First-principles data

MACE-MPA-0 (machine-learned potential) gives Mn$_{2}$PbAl (space group No. 123) (remark: doubtful: it relaxed to a cell whose proportions differ from the given one's by over 8%) a C$_{44}$ of 7.35 GPa, a Poisson's ratio (Voigt–Reuss–Hill average) of 0.421, a longitudinal acoustic velocity (polycrystalline average) of 3.220 km s⁻¹, a v$_{t}$ (polycrystal) of 1.191 km s⁻¹ and a θ$_{D}$ from the mean sound velocity of 154.9 K.
hybrid DFT (HSE06) gives Y2RuZnC (space group P4/mmm) a computed band gap E$_{g}$ of 0.00 eV.